Computed values

At the rev-vdW-DF2 level, CHOH on Cl-precovered Rh(111) (6.0 Cl/nm²) (1.01 nm² of surface per periodic cell) shows a shortest adsorbate-to-substrate C–Rh bond distance of 1.88 Å, a C–H bond length in the adsorbate of 1.10 Å, a C–O bond length in the adsorbate of 1.31 Å and an O–H bond length in the adsorbate of 0.99 Å.